First-principles data

crystal	space group	system	experiment	method	remark	result
Y2FeO4	I4/mmm	-	-	WC	-	electronic density of states near the Fermi level (within about 0.2 eV) 0.311 states/eV per atom; spin polarisation in the vicinity of the Fermi level -44.12 %; maximum spin magnetic moment on a single atom 2.543 μ_B
AlMnRuZr	F-43m, no. 216	+1.6% strain along [001], no Poisson relaxation	-	LDA	-	electronic density of states near the Fermi level (within about 0.2 eV) 1.095 states/eV per atom; average Fermi velocity 1.816 10⁵ m/s; spin polarisation in the vicinity of the Fermi level -84.92 %; maximum spin magnetic moment on a single atom 1.741 μ_B; elastic strain energy 3.036 meV/atom; axial stress under uniaxial loading (tensile positive) 4.287 GPa
Hg3N4W	I-42m, no. 121	uniaxially strained by +2% along [001]	-	LDA	-	electronic density of states near the Fermi level (within about 0.2 eV) 0.104 states/eV per atom
Cu8Ga	I4/mmm, no. 139	-	-	r2SCAN+SOC	-	electronic density of states near the Fermi level (within about 0.2 eV) 0.313 states/eV per atom
tetramanganese nitride	Pm-3m, no. 221	-	ordered moment 0.9 μB (for Mn, face-centre site); Mn4N (Pm-3m): magnetic anisotropy constant 0.16 MJ/m³ (uniaxial Ku, epitaxial (100) film on MgO(001), c/a 0.99, pulsed laser deposition film)	PBEsol	doubtful	electronic density of states near the Fermi level (within about 0.2 eV) 0.963 states/eV per atom; spin polarisation in the vicinity of the Fermi level 59.19 %; maximum spin magnetic moment on a single atom 3.048 μ_B; magnetocrystalline anisotropy energy E_MCA (positive favors an easy axis) 0.000 meV/atom; magnetocrystalline anisotropy constant K (K > 0 for an easy axis) 0.000 MJ/m³; orbital moment m_orb of the most strongly magnetic element 0.022 μ_B
Cr4MgMo	F-43m, no. 216	-	-	optPBE-vdW	-	electronic density of states near the Fermi level (within about 0.2 eV) 0.481 states/eV per atom
Sc2W	I4/mmm, no. 139	same cell size and shape as U2W	-	AM05	-	electronic density of states near the Fermi level (within about 0.2 eV) 1.231 states/eV per atom; average Fermi velocity 2.570 10⁵ m/s
MoSi2-type AlCr2	-	-	-	LDA	-	electronic density of states near the Fermi level (within about 0.2 eV) 0.828 states/eV per atom; average Fermi velocity 2.827 10⁵ m/s